DFT results

## (11-20)-oriented AlAuTe2 surface (#160), 8.9 Å slab
PBEsol results
mean distance to the nearest neighbour: 2.602 Å
distance between the film's outermost nuclei: 8.179 Å
shortest distance between two atoms: 2.571 Å

## (0001)-oriented ilmenite-type SnZnO3 surface, 14.3 Å slab
PBE results
mean distance to the nearest neighbour: 2.016 Å
distance between the film's outermost nuclei: 12.20 Å
shortest distance between two atoms: 1.909 Å

## (010)-oriented NbHf5C6 surface (#12), 14.7 Å slab
PBE results
mean distance to the nearest neighbour: 2.236 Å
distance between the film's outermost nuclei: 12.87 Å
shortest distance between two atoms: 2.138 Å

## Sc4InN5 (I4/m), (100) surface, 7.2 Å film
PBE results
mean distance to the nearest neighbour: 2.119 Å
distance between the film's outermost nuclei: 6.933 Å
shortest distance between two atoms: 2.028 Å

## (001)-oriented Ti3CN2 surface (#71), 4.5 Å slab
PBE results
mean distance to the nearest neighbour: 2.083 Å
distance between the film's outermost nuclei: 2.969 Å
shortest distance between two atoms: 2.047 Å

## (11-20)-oriented rhombohedral Sb surface, 10.9 Å slab
PBE results
mean distance to the nearest neighbour: 2.854 Å
distance between the film's outermost nuclei: 8.442 Å
shortest distance between two atoms: 2.759 Å

## (110)-oriented CdZnTe2 surface (#122), 6.7 Å slab
PBEsol results
mean distance to the nearest neighbour: 2.635 Å
distance between the film's outermost nuclei: 5.013 Å
shortest distance between two atoms: 2.572 Å

## (100)-oriented MnCdTe2 surface (#31), 6.9 Å slab
PBE results
remark: not the ground state
mean distance to the nearest neighbour: 2.717 Å
distance between the film's outermost nuclei: 5.021 Å
shortest distance between two atoms: 2.663 Å

## (001)-oriented ZrGeSi surface (#15), 6.8 Å slab
PBEsol results
mean distance to the nearest neighbour: 2.621 Å
distance between the film's outermost nuclei: 4.678 Å
shortest distance between two atoms: 2.471 Å

## SnPbS2 (#38), ultrathin sheet, 5-layer-thick film
r2SCAN+rVV10 results
mean distance to the nearest neighbour: 2.625 Å
height between the outermost atoms: 26.34 Å
mean spacing of the layers: 5.865 Å

## rutile CrO2 (P42/mnm), (001) surface, 4.4 Å film
PBE results
mean distance to the nearest neighbour: 1.693 Å
distance between the film's outermost nuclei: 3.708 Å
shortest distance between two atoms: 1.638 Å

## (101)-oriented CuAl2-type In2Ag surface, 8.7 Å slab
PBEsol results
mean distance to the nearest neighbour: 2.849 Å
distance between the film's outermost nuclei: 7.355 Å
shortest distance between two atoms: 2.792 Å

## (11-20)-oriented AuPd surface (#166), 5.6 Å slab
PBEsol results
mean distance to the nearest neighbour: 2.724 Å
distance between the film's outermost nuclei: 4.111 Å
shortest distance between two atoms: 2.710 Å

## (110)-oriented rock salt TbSe surface, 4.1 Å slab
PBEsol results
mean distance to the nearest neighbour: 2.768 Å
distance between the film's outermost nuclei: 2.384 Å
shortest distance between two atoms: 2.768 Å

## WNbS3Se (#8), ultrathin sheet, 1-layer-thick film
PBE+D3(BJ) results
mean distance to the nearest neighbour: 2.441 Å
height between the outermost atoms: 3.290 Å
lattice constant a: 3.276 Å
lattice constant b: 5.676 Å

## (11-20)-oriented Ga2InSbAs2 surface (#156), 6.4 Å slab
PBE results
mean distance to the nearest neighbour: 2.554 Å
distance between the film's outermost nuclei: 4.940 Å
shortest distance between two atoms: 2.467 Å